DFT (r2SCAN) gives Cl on the Ni site at the Σ3 (111)[1-10] symmetric tilt grain boundary of CsCl-type NiAl (solute coverage of 1.76 nm⁻²) (remark: not checked against measurements) a most-stable-site segregation energy, bulk NiAl same-site reference, negative when bound of -1.70 eV.